compound; space group; system; functional; remark; energy of substitution [eV]
As₂Co₂Sr; I4/mmm; platinum substitutional on cobalt, 1 in 10; MACE-MPA-0 (machine-learned potential); -; -0.05
Ag₃Al₄; I4/mmm; copper substitutional on silver (next to 12 Ag), 1 in 15; MACE-MPA-0 (machine-learned potential); -; 0.33
LaNdH6; R-3m; Lu substituting for Nd, 1 in 4; PET-OMat-S (machine-learned potential); -; 0.19
CdPbTe₂; R3̄m; antimony substitutional on lead, 1 in 7; SevenNet-l3i5 (machine-learned potential); -; 0.73
SnSi2O6; C2; Ga substituting for Sn, 1 in 4; PBE+D3; doubtful: it includes the strain energy of another functional's geometry; 0.59
L11 AgSbTe₂; -; lead substitutional on silver, 1 in 7; MACE-MPA-0 (machine-learned potential); -; -0.24
Mg2TiGeO6; R3; Ga substituting for Ge, 1 in 4; PBE; doubtful: it includes the strain energy of another functional's geometry; 1.73
LiPSiZr; P4/nmm; zinc substitutional on lithium, 1 in 8; PET-MAD-S 1.6 (machine-learned potential); -; 0.78